Computed values

| Crystal | Space group | System | Functional | Remark | γ_surf [J/m²] | experiment |
|---|---|---|---|---|---|---|
| (110)-oriented Hg2Mg surface | I4/mmm | film 10.8 angstroms in thickness | DFT (PBE) | doubtful: it includes the strain energy of another functional's geometry | 0.2 | - |
| (100)-oriented SnSi4CGe4 surface | Imm2 | film 5.7 angstroms in thickness | DFT (LDA) | doubtful: it includes the strain energy of another functional's geometry | 1.0 | - |
| (11-20)-oriented Mg5S3Se2 surface | R3m | film 4.1 angstroms in thickness | DFT (PBE) | - | 0.4 | - |
| (001)-oriented NbHf2N3 surface | Cmcm | film 6.7 angstroms in thickness | PET-OMAD-S (machine-learned potential) | - | 1.3 | - |
| (11-20)-oriented Ga2PSb surface | P3m1 | film 4.1 angstroms in thickness | DFT (PBEsol) | doubtful: it includes the strain energy of another functional's geometry | 0.4 | - |
| (11-20)-oriented AlNb4TiC2 surface | P-6m2 | film 6.1 angstroms in thickness | DFT (PBEsol) | - | 2.8 | - |
| (11-20)-oriented hcp zirconium surface | - | film 6.5 angstroms in thickness | MEAM (force field) | - | 2.3 | Zr (α (hcp), P63/mmc): mean surface energy 1.9 J/m² |
| (0001)-oriented β-germanium nitride surface | - | film 6.2 angstroms in thickness | DFT (PBEsol) | - | 2.1 | - |
| (110)-oriented aluminum arsenide surface | - | film 8.0 angstroms in thickness | DFT (r2SCAN) | - | 0.9 | - |
| hcp Hf | P63/mmc | (10-10) surface, 11.0 Å film | DFT (PBE) | doubtful: it includes the strain energy of another functional's geometry | 1.9 | - |
| (100)-oriented Sn8ZnNi surface | C222 | film 12.9 angstroms in thickness | DFT (PBE) | - | 0.5 | - |
| (010)-oriented lithium zinc germanate surface | C2/m | film 7.3 angstroms in thickness | PBE+D3 | doubtful: it includes the strain energy of another functional's geometry | 1.7 | - |
| (010)-oriented α-vanadium pentoxide surface | Pmmn | film 17.5 angstroms in thickness | DFT (PBEsol) | - | 0.7 | - |
| (001)-oriented GeSiO4 surface | P21/c | film 4.7 angstroms in thickness | rigid-ion Morse (force field) | - | 1.7 | - |
| C40 CrSi2 | P6222 | (0001) surface, 6.3 Å film | SevenNet-0 (machine-learned potential) | - | 1.7 | - |
| chalcopyrite CuGaS2 | I-42d | (110) surface, 3.8 Å film | PET-OMat-S (machine-learned potential) | - | 0.3 | - |
| (100)-oriented NiPdSi2 surface | Pmn21 | film 8.5 angstroms in thickness | PET-OMat-S (machine-learned potential) | - | 1.4 | - |
| (001)-oriented CuAl surface | Pmmn | film 20.7 angstroms in thickness | PET-OMat-S (machine-learned potential) | - | 1.3 | - |
| (100)-oriented HgCd2Te3 surface | I-4m2 | film 9.4 angstroms in thickness | r²SCAN+D4 | doubtful: it includes the strain energy of another functional's geometry | 0.3 | - |
| BaZn2P2 | I4/mmm | (100) surface, 5.9 Å film | DFT (r2SCAN) | - | 1.0 | - |
| (001)-oriented γ-lithium aluminate surface | - | film 14.1 angstroms in thickness | PBEsol+D3 | doubtful: it includes the strain energy of another functional's geometry | 2.1 | - |
| (110)-oriented AlGaN2 surface | P4/mmm | film 10.3 angstroms in thickness | BLYP | doubtful: it includes the strain energy of another functional's geometry | 0.5 | - |
| (110)-oriented NiPtSi2 surface | P4mm | film 9.2 angstroms in thickness | revPBE | doubtful: it includes the strain energy of another functional's geometry | 0.7 | - |
| (100)-oriented Al2GaN2As surface | I-4m2 | film 8.4 angstroms in thickness | PET-OMat-S (machine-learned potential) | - | 0.8 | - |